Relaxed structures from a DFT study of these cases:
- C on O's site with added H near the interface of amorphous Al2O3 on β-Ga2O3(-201)
- C on O's site near the interface of amorphous Al2O3 on β-Ga2O3(-201)

They can include metastable forms and reference structures, such as a clean host or a free molecule. Learned potentials proposed many of the starting structures, and made any amorphous part.

A periodic cell (Al48CGa60O161, charge +4), relaxed in r2SCAN:
270
Lattice="10.5862 0 0 0.3246 10.5813 0 0 0 25.3893" pbc="T T T"
Al 0.503 9.927 0.018
Ga 3.717 6.641 0.232
Ga 6.004 8.675 0.15
Ga 9.922 2.247 0.337
Ga 7.862 0.141 0.411
Ga 1.727 4.235 0.387
O 3.409 4.845 0.805
O 5.479 6.934 0.789
O 1.024 2.674 1.046
O 7.642 9.074 1.036
O 0.449 5.512 1.059
O 8.418 6.117 1.14
O 4.797 9.951 1.089
O 9.624 0.471 1.159
O 6.69 1.431 1.25
O 3.908 1.907 1.222
O 6.211 4.023 1.173
O 8.776 3.374 1.335
O 2.63 7.687 1.259
O 10.504 8.49 1.295
O 1.876 10.427 1.29
Ga 6.463 5.865 2.024
Ga 4.354 3.751 2.069
Ga 3.225 9.273 2.142
Ga 2.096 1.597 2.202
Ga 1.05 7.176 2.207
Ga 8.71 8.014 2.182
Ga 5.078 0.782 2.407
Ga 7.273 2.884 2.485
Ga 9.368 4.94 2.454
Ga 10.852 10.104 2.609
O 4.941 5.298 3.135
O 2.776 3.197 3.154
O 9.892 6.705 3.238
O 7.135 7.347 3.152
O 3.325 0.378 3.275
O 5.509 2.509 3.317
O 7.668 4.622 3.343
O 2.06 6.036 3.409
O 4.286 8.193 3.402
O 1.498 8.826 3.381
O 0.641 1.068 3.47
O 10.502 3.915 3.531
O 9.276 9.439 3.46
O 6.456 10.254 3.507
O 8.325 1.762 3.599
Ga 3.773 6.499 3.907
Ga 1.644 4.353 4.005
Ga 5.99 8.528 3.984
Ga 7.797 0.092 4.137
Ga 10.015 2.25 4.123
Ga 3.159 0.529 5.114
Ga 9.715 6.887 5.09
Ga 5.343 2.648 5.152
Ga 7.521 4.772 5.178
Ga 1.341 8.967 5.203
O 4.843 0.981 5.735
O 9.215 5.223 5.727
O 0.791 7.31 5.742
O 7.019 3.101 5.768
O 3.614 6.628 5.827
O 3.009 9.462 5.757
O 2.012 1.715 5.922
O 4.196 3.835 5.93
O 1.441 4.496 5.879
O 6.368 5.977 5.902
O 8.571 8.051 5.934
O 5.825 8.729 5.876
O 7.641 0.269 5.99
O 9.823 2.392 5.975
O 10.75 10.167 5.966
Ga 0.465 1.135 6.933
Ga 2.611 3.263 6.888
Ga 10.243 4.142 6.931
Ga 4.796 5.418 6.859
Ga 1.856 6.244 6.883
Ga 7.008 7.492 6.908
Ga 4.052 8.369 6.886
Ga 9.192 9.584 6.943
Ga 6.208 10.478 6.941
Ga 8.064 2.02 6.974
O 0.862 2.902 7.937
O 3.04 5.031 7.913
O 5.222 7.15 7.916
O 9.262 0.775 7.983
O 6.494 1.457 8.04
O 8.689 3.547 8.03
O 0.325 5.645 7.988
O 2.494 7.773 7.971
O 7.416 9.221 7.963
O 4.678 9.889 7.988
O 1.467 0.09 8.226
O 3.602 2.216 8.189
O 5.815 4.402 8.187
O 8.017 6.426 8.22
O 10.198 8.543 8.236
Ga 5.29 2.718 8.582
Ga 3.181 0.505 8.722
Ga 7.521 4.752 8.748
Ga 9.736 6.836 8.72
Ga 1.327 8.969 8.721
Ga 2.81 5.22 9.728
Ga 5.045 7.322 9.739
Ga 9.161 0.881 9.806
Ga 0.714 3.064 9.759
Ga 7.323 9.266 9.799
O 4.484 5.68 10.35
O 0.216 1.42 10.423
O 2.375 3.547 10.383
O 6.747 7.631 10.386
O 8.932 9.837 10.443
O 5.184 2.872 10.538
O 10.132 4.272 10.529
O 3.072 0.671 10.6
O 1.712 6.396 10.623
O 9.559 6.984 10.606
O 3.943 8.475 10.646
O 1.16 9.161 10.62
O 6.144 10.461 10.598
O 7.997 2.016 10.747
O 7.326 4.766 10.688
Ga 6.267 1.53 11.208
Ga 3.404 2.43 11.546
Ga 5.471 4.658 11.536
Ga 1.258 0.322 11.596
Ga 8.695 3.664 11.568
Ga 10.738 5.803 11.594
Ga 7.794 6.583 11.603
Ga 2.345 7.926 11.607
Ga 10.008 8.781 11.623
Ga 4.601 9.957 11.664
O 4.709 1.171 12.583
O 1.938 1.827 12.634
O 4.041 3.976 12.624
O 8.464 8.149 12.551
O 2.795 9.655 12.642
O 10.493 10.389 12.623
O 8.964 5.378 12.708
O 6.185 6.022 12.657
O 0.588 7.608 12.743
O 1.131 4.711 12.79
O 9.639 2.673 12.858
O 6.802 2.858 12.931
O 3.313 6.879 12.912
O 5.723 8.862 12.911
Ga 2.797 5.182 13.302
Ga 9.018 1.018 13.369
Ga 0.762 3.016 13.37
Ga 5.005 7.247 13.407
C 7.128 1.874 13.62
Ga 7.345 8.551 13.852
Al 4.549 1.28 14.362
Al 2.732 9.78 14.397
Al 8.937 5.535 14.523
Al 0.453 7.738 14.541
O 6.378 1.586 14.688
O 4.379 10.253 14.874
O 7.82 6.937 14.991
O 1.292 0.334 15.125
O 2.623 5.129 15.144
O 10.567 6.096 15.061
O 2.074 8.303 15.117
O 9.09 0.999 15.229
O 0.714 2.972 15.204
O 3.536 2.418 15.268
O 8.5 4.024 15.323
O 5.234 7.545 15.259
O 7.252 9.574 15.34
O 9.936 8.866 15.404
O 5.569 4.735 15.707
Al 3.889 4.116 15.862
Al 1.856 1.799 16.021
Al 6.407 6.474 16.096
Al 5.46 9.211 16.107
Al 10.629 10.444 16.081
Al 7.311 0.699 16.201
Al 9.626 2.775 16.168
Al 1.146 5.338 16.282
Al 6.983 3.889 16.597
Al 8.53 8.51 16.617
Al 2.315 8.362 16.918
O 5.554 0.268 16.99
O 7.83 2.318 16.959
O 0.086 1.448 17.118
O 10.569 4.251 17.205
O 7.415 5.518 17.192
O 3.919 9.108 17.209
O 1.498 6.817 17.286
O 6.699 8.047 17.309
O 8.643 10.238 17.334
O 3.121 4.152 17.419
O 1.043 9.532 17.431
O 2.57 1.109 17.55
O 9.398 7.337 17.724
Al 4.016 0.163 17.907
O 5.861 3.678 18.152
Al 1.014 0.501 18.342
Al 8.538 5.945 18.447
Al 4.23 4.085 18.725
Al 0.433 7.471 18.721
Al 10.395 4.045 18.931
Al 7.886 0.355 18.971
O 8.618 4.176 19.1
Al 6.665 8.132 19.154
Al 7.083 3.35 19.428
O 6.737 1.619 19.501
O 10.649 5.763 19.523
O 2.154 7.82 19.607
O 4.342 0.291 19.66
O 4.346 5.521 19.707
O 7.582 6.685 19.738
O 4.96 8.226 19.699
O 9.321 0.663 19.842
O 0.676 2.8 19.77
O 7.651 9.448 19.753
O 1.29 0.104 19.97
O 3.718 2.878 19.971
O 10.38 8.566 19.966
Al 3.642 7.073 20.147
Al 5.136 1.761 20.327
Al 2.12 3.032 20.78
Al 4.436 9.557 20.811
O 6.164 3.763 20.903
Al 1.308 9.057 20.901
Al 0.083 1.217 20.953
Al 9.156 9.511 20.974
Al 0.4 5.794 21.297
Al 5.177 5.303 21.354
Al 8.084 6.471 21.455
O 1.787 4.649 21.569
O 9.331 5.198 21.841
O 4.155 6.803 21.836
O 2.966 9.342 21.796
O 1.689 1.809 21.927
O 10.681 10.209 21.943
O 5.43 1.461 22.024
O 0.977 7.293 21.992
O 8.732 7.998 21.99
O 6.497 6.244 22.114
O 5.629 9.277 22.057
O 9.584 2.196 22.196
O 8.208 10.564 22.267
O 4.383 4.277 22.606
Al 6.233 0.022 22.761
Al 5.723 3.083 22.825
Al 8.992 3.701 22.925
Al 5.549 7.632 22.877
Al 2.763 4.744 23.11
Al 9.31 0.643 23.231
O 7.285 3.7 23.5
Al 3.149 9.394 23.601
Al 1.809 1.711 23.675
Al 1.049 7.335 23.739
Al 8.689 8.239 23.756
O 6.971 7.951 24.021
O 3.123 0.522 24.089
O 2.15 3.406 24.097
O 2.288 6.102 24.168
O 9.937 6.998 24.243
O 4.329 8.158 24.196
O 0.296 1.016 24.331
O 1.566 8.927 24.261
O 5.363 2.419 24.44
O 9.86 4.112 24.415
O 9.455 9.714 24.392
O 6.261 10.485 24.5
O 8.317 1.648 24.639
Al 4.552 0.967 25.149
Al 6.915 2.885 25.205
Al 9.635 5.624 25.303

A periodic cell (Al48CGa60O161, charge +4), relaxed in r2SCAN:
270
Lattice="10.5862 0 0 0.3246 10.5813 0 0 0 25.3893" pbc="T T T"
Al 0.47 9.912 0.028
Ga 3.693 6.629 0.234
Ga 5.968 8.656 0.151
Ga 9.895 2.233 0.339
Ga 7.83 0.123 0.41
Ga 1.717 4.198 0.461
O 3.399 4.829 0.827
O 5.454 6.92 0.804
O 7.634 9.041 1.018
O 1.004 2.629 1.075
O 0.418 5.468 1.086
O 4.783 9.937 1.099
O 9.599 0.447 1.159
O 6.672 1.419 1.245
O 3.906 1.892 1.234
O 6.222 3.993 1.152
O 8.402 6.096 1.164
O 2.619 7.673 1.278
O 10.497 8.472 1.307
O 1.86 10.409 1.307
O 8.833 3.365 1.397
Ga 6.479 5.856 2.014
Ga 4.365 3.736 2.081
Ga 2.095 1.574 2.227
Ga 1.053 7.162 2.233
Ga 8.709 8.001 2.188
Ga 3.224 9.255 2.156
Ga 5.085 0.772 2.41
Ga 7.291 2.876 2.466
Ga 9.4 4.921 2.483
Ga 10.854 10.092 2.621
O 4.966 5.277 3.133
O 2.784 3.182 3.162
O 7.144 7.335 3.158
O 3.336 0.364 3.292
O 5.53 2.497 3.33
O 9.914 6.692 3.255
O 7.688 4.604 3.359
O 2.084 6.02 3.431
O 4.298 8.178 3.418
O 1.507 8.811 3.397
O 0.645 1.048 3.495
O 9.278 9.425 3.466
O 6.466 10.242 3.515
O 8.332 1.753 3.608
O 10.532 3.911 3.585
Ga 3.806 6.476 3.921
Ga 1.678 4.338 4.042
Ga 6.005 8.514 3.992
Ga 7.808 0.085 4.144
Ga 10.024 2.24 4.135
Ga 3.217 0.508 5.134
Ga 9.778 6.863 5.109
Ga 5.405 2.626 5.172
Ga 7.583 4.737 5.194
Ga 1.41 8.939 5.222
O 4.904 0.956 5.754
O 7.081 3.071 5.799
O 9.272 5.203 5.753
O 3.693 6.594 5.844
O 0.853 7.282 5.766
O 3.079 9.436 5.775
O 1.514 4.482 5.92
O 6.439 5.936 5.937
O 5.887 8.691 5.894
O 7.701 0.248 6.003
O 2.091 1.7 5.966
O 9.878 2.373 5.996
O 4.261 3.814 5.951
O 8.637 8.026 5.956
O 10.826 10.144 5.993
Ga 0.527 1.127 6.949
Ga 2.694 3.252 6.933
Ga 4.88 5.371 6.899
Ga 1.933 6.214 6.909
Ga 7.08 7.454 6.924
Ga 4.135 8.326 6.9
Ga 9.257 9.568 6.946
Ga 8.129 2.009 7.014
Ga 10.307 4.128 6.953
Ga 6.283 10.457 6.95
O 2.57 7.747 7.946
O 9.337 0.756 8.005
O 0.928 2.901 7.963
O 3.144 5.028 7.958
O 0.388 5.624 8.029
O 5.311 7.098 7.955
O 7.488 9.2 7.974
O 4.763 9.859 7.999
O 6.58 1.414 8.081
O 8.773 3.536 8.071
O 1.554 0.078 8.234
O 3.708 2.218 8.235
O 5.907 4.345 8.252
O 8.083 6.413 8.26
O 10.257 8.539 8.255
Ga 3.273 0.5 8.676
Ga 5.404 2.665 8.71
Ga 9.802 6.832 8.736
Ga 1.41 8.94 8.676
Ga 7.61 4.734 8.825
Ga 9.281 0.885 9.831
Ga 0.736 3.113 9.779
Ga 2.992 5.216 9.791
Ga 5.216 7.16 9.792
Ga 7.399 9.289 9.794
O 2.437 3.556 10.349
O 0.354 1.407 10.383
O 4.674 5.552 10.494
O 6.856 7.673 10.459
O 8.996 9.863 10.503
O 3.241 0.647 10.598
O 1.81 6.367 10.617
O 9.656 7.009 10.64
O 4.026 8.342 10.573
O 1.287 9.1 10.553
O 5.303 2.709 10.668
O 10.204 4.216 10.736
O 7.467 4.851 10.732
O 6.234 10.471 10.656
O 8.175 2.075 10.755
Ga 6.579 1.482 11.332
Ga 1.441 0.289 11.455
Ga 3.48 2.527 11.486
Ga 4.641 9.829 11.489
Ga 0.264 5.805 11.645
Ga 2.433 7.866 11.597
Ga 10.13 8.739 11.574
Ga 7.903 6.603 11.654
Ga 8.696 3.65 11.827
Ga 5.761 4.555 11.818
O 2.049 1.851 12.544
O 10.81 10.264 12.512
O 2.908 9.621 12.56
O 4.147 3.929 12.66
O 8.572 8.197 12.668
O 1.349 4.804 12.833
O 9.136 5.482 12.78
O 6.32 6.158 12.758
O 0.662 7.598 12.769
O 5.687 8.97 12.902
O 9.824 2.554 12.993
O 7.074 3.468 12.957
O 3.408 6.91 12.966
O 4.573 1.118 13.095
C 5.806 1.3 13.177
Ga 0.956 3.121 13.279
Ga 3.023 5.184 13.445
Ga 5.082 7.314 13.475
Ga 7.356 8.966 13.649
Ga 10.006 0.883 13.709
Al 2.602 9.793 14.287
O 6.155 1.522 14.464
Al 9.144 5.646 14.562
Al 0.454 7.745 14.587
O 1.095 0.471 14.844
Al 7.043 3.375 14.794
O 8.8 0.713 15.022
O 4.195 10.001 14.971
O 0.851 3.096 15.141
O 10.756 6.089 15.119
Al 4.482 1.02 15.228
O 8.709 4.047 15.172
O 5.652 4.474 15.239
O 1.968 8.433 15.195
O 2.915 5.142 15.255
O 7.894 6.753 15.277
O 7.083 9.523 15.328
O 5.246 7.363 15.356
O 3.427 2.353 15.527
O 9.795 8.756 15.473
Al 6.332 6.03 15.889
Al 1.698 1.768 16.02
Al 7.212 0.654 16.053
Al 9.946 3.179 16.146
Al 4.008 3.976 16.17
Al 5.322 8.995 16.257
Al 10.144 10.389 16.313
O 7.276 2.448 16.424
Al 1.46 5.377 16.471
Al 8.339 8.16 16.49
O 5.251 0.403 16.776
O 10.462 1.584 16.917
Al 2.131 8.547 17.023
O 10.672 4.365 17.229
O 1.399 6.971 17.35
O 8.55 10.425 17.302
O 6.837 5.323 17.404
O 6.662 8.258 17.423
O 3.792 9.14 17.361
O 0.813 9.713 17.433
O 2.714 4.425 17.475
O 2.303 1.106 17.57
O 5.036 3.51 17.703
O 9.214 7.16 17.74
Al 6.858 3.395 17.947
Al 3.795 0.242 18.004
Al 8.157 5.883 18.409
Al 0.62 0.672 18.454
O 8.504 4.128 18.725
Al 3.823 4.193 18.788
Al 0.278 7.37 18.779
Al 10.276 4.109 18.933
Al 7.917 0.532 18.975
O 6.734 1.886 19.059
Al 6.644 8.291 19.228
O 9.549 0.914 19.448
O 4.408 0.474 19.64
O 10.637 5.74 19.61
O 2.08 7.889 19.636
O 4.222 5.619 19.692
O 4.93 8.384 19.747
O 0.604 2.873 19.774
O 7.487 6.773 19.779
O 7.692 9.623 19.798
O 10.283 8.581 19.945
O 1.287 0.145 19.961
O 3.535 2.948 19.997
Al 5.285 2.093 20.243
Al 3.611 7.214 20.169
Al 2.008 3.068 20.843
Al 1.28 9.112 20.835
Al 4.426 9.764 20.836
O 5.872 3.725 20.916
Al 0.046 1.258 20.962
Al 9.068 9.365 21.07
Al 5.039 5.294 21.353
Al 0.325 5.784 21.369
Al 7.972 6.402 21.472
O 1.681 4.643 21.679
O 9.237 5.155 21.832
O 4.089 6.856 21.84
O 2.935 9.412 21.786
O 10.573 10.227 21.85
O 5.464 1.457 21.921
O 1.585 1.82 21.964
O 0.888 7.302 22.023
O 8.653 7.914 22.043
O 6.393 6.207 22.127
O 5.583 9.306 22.084
O 9.496 2.161 22.168
O 8.172 10.532 22.264
O 4.289 4.343 22.712
Al 6.193 0.056 22.757
Al 5.631 3.107 22.751
Al 8.903 3.666 22.908
Al 5.478 7.633 22.865
Al 9.256 0.627 23.23
Al 2.675 4.739 23.189
O 7.207 3.673 23.477
Al 3.109 9.388 23.59
Al 1.761 1.702 23.706
Al 0.997 7.336 23.763
Al 8.627 8.185 23.818
O 6.906 7.921 24.028
O 3.075 0.513 24.101
O 2.084 3.387 24.158
O 2.228 6.114 24.222
O 4.28 8.157 24.211
O 0.242 0.995 24.327
O 9.893 6.962 24.283
O 1.523 8.933 24.258
O 5.285 2.386 24.382
O 9.785 4.069 24.402
O 9.422 9.684 24.377
O 6.239 10.482 24.504
O 8.274 1.636 24.639
Al 4.512 0.947 25.147
Al 6.824 2.852 25.144
Al 9.601 5.566 25.322

A periodic cell (Al48CGa60O161, charge +3, net moment 1 μB), relaxed in r2SCAN:
270
Lattice="10.5862 0 0 0.3246 10.5813 0 0 0 25.3893" pbc="T T T"
Al 0.503 9.93 0.019
Ga 6.001 8.678 0.144
Ga 3.716 6.641 0.237
Ga 9.92 2.249 0.338
Ga 7.862 0.143 0.412
Ga 1.728 4.236 0.391
O 3.412 4.843 0.804
O 5.481 6.933 0.78
O 1.026 2.672 1.041
O 7.644 9.073 1.027
O 0.453 5.515 1.055
O 8.421 6.118 1.142
O 4.796 9.952 1.09
O 9.626 0.47 1.157
O 6.688 1.433 1.249
O 3.908 1.907 1.227
O 6.211 4.024 1.177
O 8.775 3.375 1.336
O 2.628 7.689 1.259
O 10.506 8.49 1.294
O 1.876 10.426 1.292
Ga 6.46 5.867 2.029
Ga 4.352 3.751 2.081
Ga 2.095 1.596 2.208
Ga 1.053 7.175 2.218
Ga 8.71 8.013 2.181
Ga 3.226 9.27 2.151
Ga 5.075 0.781 2.417
Ga 7.271 2.884 2.494
Ga 9.368 4.94 2.462
Ga 10.854 10.102 2.612
O 4.939 5.3 3.135
O 7.132 7.347 3.147
O 2.771 3.198 3.153
O 9.895 6.704 3.24
O 3.322 0.374 3.28
O 5.508 2.507 3.327
O 7.669 4.622 3.349
O 2.067 6.028 3.411
O 4.289 8.182 3.401
O 1.498 8.823 3.385
O 0.641 1.069 3.467
O 10.511 3.91 3.526
O 9.273 9.438 3.451
O 6.459 10.244 3.501
O 8.332 1.755 3.589
Ga 3.775 6.493 3.935
Ga 1.648 4.35 4.028
Ga 5.989 8.523 3.997
Ga 7.797 0.089 4.14
Ga 10.017 2.249 4.13
Ga 3.16 0.517 5.128
Ga 9.72 6.877 5.101
Ga 5.343 2.64 5.174
Ga 7.527 4.763 5.192
Ga 1.346 8.955 5.215
O 4.851 0.96 5.722
O 9.228 5.207 5.718
O 0.803 7.291 5.736
O 3.021 9.44 5.747
O 7.032 3.082 5.753
O 3.622 6.61 5.845
O 2.024 1.708 5.941
O 4.191 3.831 5.931
O 1.452 4.484 5.896
O 6.368 5.956 5.922
O 8.568 8.04 5.933
O 5.825 8.707 5.883
O 7.643 0.255 5.984
O 9.833 2.386 5.976
O 10.751 10.161 5.956
Ga 0.463 1.129 6.946
Ga 2.628 3.25 6.928
Ga 10.25 4.133 6.948
Ga 4.804 5.386 6.901
Ga 1.859 6.231 6.906
Ga 7.008 7.477 6.927
Ga 4.053 8.351 6.907
Ga 9.19 9.578 6.947
Ga 8.062 2.013 6.983
Ga 6.208 10.469 6.951
O 3.048 5.019 7.943
O 5.218 7.122 7.942
O 9.267 0.765 7.974
O 6.503 1.433 8.024
O 0.871 2.899 7.96
O 8.691 3.545 8.016
O 0.32 5.643 7.988
O 2.487 7.768 7.966
O 7.411 9.207 7.966
O 4.674 9.879 7.982
O 1.476 0.071 8.203
O 3.645 2.203 8.212
O 5.826 4.346 8.213
O 8.021 6.404 8.215
O 10.199 8.53 8.221
Ga 3.181 0.498 8.726
Ga 5.334 2.664 8.709
Ga 9.731 6.831 8.729
Ga 1.322 8.963 8.725
Ga 7.528 4.734 8.778
Ga 9.133 0.9 9.804
Ga 0.698 3.062 9.795
Ga 2.843 5.18 9.775
Ga 5.053 7.265 9.78
Ga 7.293 9.282 9.808
O 0.215 1.392 10.393
O 2.382 3.51 10.405
O 4.52 5.616 10.402
O 6.752 7.63 10.386
O 8.918 9.841 10.429
O 3.04 0.638 10.59
O 5.235 2.795 10.634
O 10.1 4.254 10.557
O 1.716 6.365 10.629
O 9.565 6.987 10.604
O 3.934 8.438 10.646
O 1.149 9.142 10.61
O 6.116 10.47 10.603
O 7.978 2.051 10.68
O 7.336 4.802 10.693
Ga 6.338 1.44 11.431
Ga 1.236 0.315 11.595
Ga 3.419 2.392 11.578
Ga 8.628 3.645 11.642
Ga 5.529 4.578 11.618
Ga 10.722 5.779 11.598
Ga 7.795 6.58 11.603
Ga 2.329 7.909 11.608
Ga 9.999 8.784 11.613
Ga 4.567 9.951 11.648
O 8.457 8.156 12.543
O 4.58 1.132 12.613
O 1.918 1.809 12.63
O 2.769 9.633 12.634
O 10.479 10.386 12.612
O 4.045 3.951 12.671
O 8.986 5.41 12.723
O 6.195 6.03 12.678
O 0.584 7.608 12.736
O 9.686 2.66 12.841
O 1.138 4.711 12.801
O 3.306 6.874 12.918
O 5.703 8.862 12.903
O 7.019 3.125 12.97
Ga 8.989 1.038 13.329
Ga 2.806 5.174 13.304
C 7.079 1.853 13.371
Ga 0.778 3.013 13.374
Ga 4.998 7.243 13.402
Ga 7.327 8.572 13.825
Al 4.585 1.26 14.386
Al 2.723 9.787 14.383
Al 8.946 5.558 14.527
Al 0.455 7.747 14.527
O 6.372 1.596 14.588
O 4.363 10.236 14.888
O 7.831 6.966 15.013
O 1.281 0.331 15.129
O 2.628 5.13 15.148
O 10.578 6.111 15.069
O 2.073 8.306 15.112
O 9.077 1.017 15.196
O 0.725 2.975 15.213
O 3.542 2.404 15.282
O 8.526 4.059 15.349
O 5.224 7.548 15.256
O 7.242 9.578 15.321
O 9.934 8.874 15.384
O 5.564 4.746 15.697
Al 3.891 4.108 15.854
Al 1.868 1.796 16.005
Al 7.31 0.744 16.103
Al 6.396 6.479 16.085
Al 5.451 9.218 16.095
Al 10.598 10.454 16.068
Al 9.629 2.783 16.155
Al 1.158 5.345 16.281
Al 6.989 3.894 16.556
Al 8.511 8.513 16.571
O 7.829 2.329 16.948
Al 2.314 8.37 16.904
O 5.542 0.289 16.962
O 0.062 1.442 17.117
O 10.583 4.261 17.208
O 7.389 5.525 17.194
O 3.915 9.111 17.221
O 1.505 6.826 17.292
O 6.685 8.061 17.3
O 8.636 10.256 17.283
O 3.118 4.16 17.414
O 1.029 9.521 17.43
O 2.558 1.112 17.547
O 9.387 7.352 17.708
Al 4.015 0.175 17.889
O 5.849 3.681 18.138
Al 1.006 0.493 18.321
Al 8.524 5.961 18.428
Al 4.227 4.095 18.716
Al 0.423 7.496 18.701
Al 7.878 0.373 18.915
Al 10.389 4.066 18.926
O 8.613 4.196 19.096
Al 6.661 8.15 19.134
Al 7.077 3.362 19.402
O 6.735 1.631 19.49
O 10.649 5.783 19.519
O 4.34 0.305 19.649
O 2.15 7.836 19.618
O 4.34 5.53 19.703
O 7.578 6.704 19.727
O 4.96 8.235 19.7
O 7.644 9.471 19.726
O 9.296 0.665 19.836
O 0.657 2.82 19.781
O 1.274 0.122 19.959
O 3.712 2.891 19.969
O 10.373 8.581 19.959
Al 3.639 7.085 20.142
Al 5.137 1.775 20.315
Al 2.113 3.044 20.775
Al 4.432 9.572 20.8
Al 0.069 1.233 20.936
O 6.161 3.772 20.89
Al 1.302 9.071 20.893
Al 9.144 9.542 20.947
Al 5.176 5.311 21.345
Al 0.398 5.811 21.289
Al 8.082 6.488 21.439
O 1.785 4.662 21.568
O 9.328 5.215 21.837
O 4.153 6.811 21.832
O 2.962 9.361 21.791
O 1.685 1.821 21.923
O 10.674 10.226 21.934
O 5.425 1.473 22.016
O 0.972 7.306 21.994
O 8.726 8.018 21.975
O 6.497 6.254 22.103
O 5.623 9.29 22.051
O 9.577 2.208 22.193
O 8.202 10.576 22.266
O 4.384 4.288 22.604
Al 6.226 0.034 22.756
Al 5.72 3.091 22.821
Al 8.988 3.716 22.919
Al 5.547 7.642 22.867
Al 2.762 4.754 23.107
Al 9.309 0.65 23.224
O 7.282 3.706 23.498
Al 3.149 9.404 23.595
Al 1.806 1.72 23.67
Al 1.048 7.343 23.738
Al 8.688 8.25 23.741
O 6.97 7.959 24.011
O 3.12 0.531 24.089
O 2.148 3.416 24.095
O 2.29 6.112 24.166
O 9.934 7.007 24.24
O 4.33 8.169 24.19
O 0.294 1.023 24.328
O 1.567 8.935 24.258
O 5.361 2.424 24.438
O 9.854 4.123 24.411
O 9.456 9.721 24.386
O 6.256 10.491 24.496
O 8.315 1.652 24.64
Al 4.551 0.972 25.153
Al 6.913 2.888 25.207
Al 9.637 5.633 25.304
